formula & symmetry & theory & result \\
\hline
Na4Al3Si3O12Cl & P-43n & r2SCAN & average atomic basin volume of sodium from Bader analysis 9.5 Å^3; average atomic basin volume of aluminum from Bader analysis 3.5 Å^3; average atomic basin volume of silicon from Bader analysis 2.8 Å^3; average atomic basin volume of oxygen from Bader analysis 19.6 Å^3; average atomic basin volume of chlorine from Bader analysis 46.4 Å^3 \\
LaScAu2 & P4/mmm & r2SCAN & average atomic basin volume of lanthanum from Bader analysis 22.6 Å^3; average atomic basin volume of scandium from Bader analysis 10.9 Å^3; average atomic basin volume of gold from Bader analysis 28.3 Å^3 \\
Nb6VRh & I4/mmm & r2SCAN & average atomic basin volume of niobium from Bader analysis 16.8 Å^3; average atomic basin volume of vanadium from Bader analysis 13.2 Å^3; average atomic basin volume of rhodium from Bader analysis 20.9 Å^3 \\
La4CoBiSb & Cmcm & r²SCAN+rVV10 & average atomic basin volume of lanthanum from Bader analysis 25.5 Å^3; average atomic basin volume of cobalt from Bader analysis 19.6 Å^3; average atomic basin volume of bismuth from Bader analysis 48.7 Å^3; average atomic basin volume of antimony from Bader analysis 48.1 Å^3 \\
Ag5Au4Al2 & P2/m & r2SCAN & average atomic basin volume of silver from Bader analysis 17.7 Å^3; average atomic basin volume of gold from Bader analysis 22.2 Å^3; average atomic basin volume of aluminum from Bader analysis 6.5 Å^3 \\
CrTa2Se2S4 & R3m & r²SCAN+rVV10 & average atomic basin volume of chromium from Bader analysis 10.2 Å^3; average atomic basin volume of tantalum from Bader analysis 12.6 Å^3; average atomic basin volume of selenium from Bader analysis 25.3 Å^3; average atomic basin volume of sulfur from Bader analysis 23.3 Å^3 \\
RbUSeS & R3m & r²SCAN+rVV10 & average atomic basin volume of rubidium from Bader analysis 28.3 Å^3; average atomic basin volume of uranium from Bader analysis 22.2 Å^3; average atomic basin volume of selenium from Bader analysis 36.8 Å^3; average atomic basin volume of sulfur from Bader analysis 32.5 Å^3 \\
Heusler Ni2MnSb & Fm-3m & r2SCAN & average atomic basin volume of nickel from Bader analysis 12.6 Å^3; average atomic basin volume of manganese from Bader analysis 11.0 Å^3; average atomic basin volume of antimony from Bader analysis 18.6 Å^3 \\